{"compound": "CuAl2(001) (θ phase, Al termination) with B on one top-plane Al site", "system": "B relaxes off the site", "method": "r2SCAN+rVV10 on rescaled rev-vdW-DF2 geometries", "remark": "the same calculation in rev-vdW-DF2 missed its lab check on pure metals", "E_form(B_Al) with respect to BH3(g) − 3/2 H2(g) and solid Al [eV]": 0.30}